Crystal	Symmetry	System	Theory	Remark	Result	experiment
MnFeAlAs	P21	+2% uniaxial strain along [100]	DFT-PBEsol	-	electronic density of states near the Fermi level (within about 0.2 eV) 0.614 states/eV per atom; spin polarisation in the vicinity of the Fermi level -60.12 %; maximum spin magnetic moment on a single atom 1.922 μB; total energy per atom referenced to zero strain 3.539 meV/atom; longitudinal stress in uniaxial tension (+) or compression (−) 4.441 GPa	-
D022 titanium trialuminide	-	-	DFT (LDA)	-	electronic density of states near the Fermi level (within about 0.2 eV) 0.429 states/eV per atom; average Fermi velocity 4.617 10⁵ m/s	-
ErCuNiSi₂	I4̄m2	-	DFT-PBE	-	electronic density of states near the Fermi level (within about 0.2 eV) 1.107 states/eV per atom; spin polarisation in the vicinity of the Fermi level -59.86 %; maximum spin magnetic moment on a single atom 2.594 μB	-
DyCo₂SnGe	I4mm	-	DFT-PBE	-	electronic density of states near the Fermi level (within about 0.2 eV) 1.609 states/eV per atom; spin polarisation in the vicinity of the Fermi level -52.00 %; maximum spin magnetic moment on a single atom 4.562 μB	-
alabandite (manganese monosulfide)	-	+2.4% biaxial strain in the (001) plane, other dimensions held	DFT-PBE	not the ground state	electronic density of states near the Fermi level (within about 0.2 eV) 0.454 states/eV per atom; average Fermi velocity 4.968 10⁵ m/s; spin polarisation in the vicinity of the Fermi level 11.00 %; maximum spin magnetic moment on a single atom 4.154 μB; total energy per atom referenced to zero strain 7.064 meV/atom; average in-plane stress (tensile positive) 2.494 GPa	unstrained MnS (α, Fm-3m): ordered moment 5 μB (for Mn, 4.2 K)
GeTaCSn	P3m1	at 6 GPa	SCAN	-	electronic density of states near the Fermi level (within about 0.2 eV) 0.599 states/eV per atom	-
Ba₂LiSbO₄	P4/mmm	-	DFT (LDA)	-	electronic density of states near the Fermi level (within about 0.2 eV) 0.414 states/eV per atom	-
Ge₂VSbTe₅	P3m1	-1.6% biaxial strain in the (0001) plane	DFT (LDA)	-	electronic density of states near the Fermi level (within about 0.2 eV) 0.467 states/eV per atom; spin polarisation in the vicinity of the Fermi level 91.75 %; maximum spin magnetic moment on a single atom 1.943 μB	-
AuCu₂Sn	P6̄m2	-	DFT (r2SCAN)	-	electronic density of states near the Fermi level (within about 0.2 eV) 0.408 states/eV per atom; average Fermi velocity 10.04 10⁵ m/s	-
Si₅C₄Ge	Imm2	-	SCAN	-	electronic density of states near the Fermi level (within about 0.2 eV) 0.074 states/eV per atom	-
YSbTe₄	P6̄m2	at 3 GPa	rev-vdW-DF2	-	electronic density of states near the Fermi level (within about 0.2 eV) 0.598 states/eV per atom	-
Pb2BiTaO6	P4/mmm	-	SCAN	-	electronic density of states near the Fermi level (within about 0.2 eV) 0.165 states/eV per atom	-
Zr2InC MAX phase	P63/mmc	-	DFT (r2SCAN)	-	electronic density of states near the Fermi level (within about 0.2 eV) 0.268 states/eV per atom	-
HfNbC2	P4/mmm	-	DFT (r2SCAN)	-	electronic density of states near the Fermi level (within about 0.2 eV) 0.284 states/eV per atom; average Fermi velocity 7.458 10⁵ m/s; G_VRH 203.9 GPa; Hill-averaged Young's modulus 493.0 GPa; C11 543.9 GPa; C12 170.4 GPa	-
MnP-type platinum monosilicide	-	+0.5% uniaxial strain along [100]	DFT-PBEsol	-	electronic density of states near the Fermi level (within about 0.2 eV) 0.234 states/eV per atom; total energy per atom referenced to zero strain 0.247 meV/atom; longitudinal stress in uniaxial tension (+) or compression (−) 1.080 GPa	-
AsNbS4	Cm	-	DFT (LDA)	-	electronic density of states near the Fermi level (within about 0.2 eV) 0.123 states/eV per atom	-
TiIn	Pm-3m	-	DFT (r2SCAN)	-	electronic density of states near the Fermi level (within about 0.2 eV) 0.912 states/eV per atom; average Fermi velocity 2.960 10⁵ m/s; spin polarisation in the vicinity of the Fermi level 43.39 %; maximum spin magnetic moment on a single atom 0.817 μB; energy relative to the CuPt-type phase -36.50 meV/atom	-
TiPtP2Cl2	P2/m	on the lattice of ZrPtP2Cl2	DFT-PBEsol	doubtful	electronic density of states near the Fermi level (within about 0.2 eV) 0.297 states/eV per atom	-
Mg2FeVO6	P4/mmm	-	DFT-PBEsol	-	electronic density of states near the Fermi level (within about 0.2 eV) 0.268 states/eV per atom; spin polarisation in the vicinity of the Fermi level -56.24 %; maximum spin magnetic moment on a single atom 2.059 μB	-
PtAg₃	Cmmm	on the lattice of CoAg3	PW91	-	electronic density of states near the Fermi level (within about 0.2 eV) 0.317 states/eV per atom; average Fermi velocity 9.804 10⁵ m/s	-
MnCoPtNi5	Pmmm	-1.5% biaxial strain in the (001) plane	optB88-vdW	-	electronic density of states near the Fermi level (within about 0.2 eV) 1.326 states/eV per atom; spin polarisation in the vicinity of the Fermi level -35.58 %; maximum spin magnetic moment on a single atom 3.181 μB	-
TiMoS4	P-6m2	+3% biaxial strain in the (0001) plane, other dimensions held	DFT (LDA)	doubtful	electronic density of states near the Fermi level (within about 0.2 eV) 0.284 states/eV per atom	-
PbGe₉	Imm2	-1.5% uniaxial strain along [100]	DFT-PBEsol	-	electronic density of states near the Fermi level (within about 0.2 eV) 0.083 states/eV per atom; total energy per atom referenced to zero strain 1.522 meV/atom; longitudinal stress in uniaxial tension (+) or compression (−) -1.298 GPa	-
InCuPtSn	F4̄3m	-	DFT-PBE	-	electronic density of states near the Fermi level (within about 0.2 eV) 0.489 states/eV per atom; average Fermi velocity 7.549 10⁵ m/s	-
Fe₂Co₂PdNi	P4/mmm	-	TPSS	-	electronic density of states near the Fermi level (within about 0.2 eV) 0.834 states/eV per atom; spin polarisation in the vicinity of the Fermi level -66.68 %; maximum spin magnetic moment on a single atom 2.780 μB	-
TaSi₂C₂Sn	P3m1	-	DFT (r2SCAN)	-	electronic density of states near the Fermi level (within about 0.2 eV) 0.529 states/eV per atom	-
InSnTe2	P4/mmm	+1% biaxial strain in the (001) plane	DFT (r2SCAN)	-	electronic density of states near the Fermi level (within about 0.2 eV) 0.380 states/eV per atom; average Fermi velocity 6.528 10⁵ m/s; total energy per atom referenced to zero strain 1.819 meV/atom; average in-plane stress (tensile positive) 1.027 GPa	-
YScMn₂O₆	P3̄m1	-	DFT (LDA)	-	electronic density of states near the Fermi level (within about 0.2 eV) 0.146 states/eV per atom; spin polarisation in the vicinity of the Fermi level -28.63 %; maximum spin magnetic moment on a single atom 3.170 μB	-
V₂PAsS₆	Cm	-	DFT (LDA)	-	electronic density of states near the Fermi level (within about 0.2 eV) 0.572 states/eV per atom; spin polarisation in the vicinity of the Fermi level 90.17 %; maximum spin magnetic moment on a single atom 1.654 μB	-
V2Ir3Cu3	P-4m2	at 15 GPa	DFT-PBEsol	-	electronic density of states near the Fermi level (within about 0.2 eV) 0.935 states/eV per atom	-
Ta₂TiVC₄	P2/m	+1% biaxial strain in the (001) plane	DFT-PBE	-	electronic density of states near the Fermi level (within about 0.2 eV) 0.419 states/eV per atom; total energy per atom referenced to zero strain 4.000 meV/atom; average in-plane stress (tensile positive) 5.993 GPa	-
WSi2	Fm-3m	-	DFT-PBE	-	electronic density of states near the Fermi level (within about 0.2 eV) 0.772 states/eV per atom; total-energy difference E − E_P6222 791.8 meV/atom	-